Computed values

compound	space group	functional	shear modulus G [GPa]	Young's modulus (Y) [GPa]
B2Se3	Cc	r2SCAN meta-GGA	60	140